First-principles data

Within DFT-r2SCAN, an O atom (bonded to 1 In, 1 Ga and 1 Zn; 2.78 Å from the defect) at interstitial H (charge -1; as a hydroxyl; nearest metals Ga at 2.5 Å, In at 2.7 Å, In at 2.9 Å, In at 2.9 Å and Zn at 3.0 Å) in amorphous InGaZnO4 (remark: not checked against measurements; a learned potential made the glass; it may ionize in a larger cell; metals trap two of the electrons, and in HSE06 such forms are almost never as stable as charge +1; includes a lasting rearrangement of the glass; without the cell's charged background, about 0.2 eV higher per unit of positive charge; with the core hole its sign may differ) is found to have an O 1s binding energy shift in the initial-state approximation, relative to the O mean in the pristine film of -0.30 eV and an O 1s binding energy shift without final-state effects, relative to the same atom in the absence of the defect of 0.08 eV.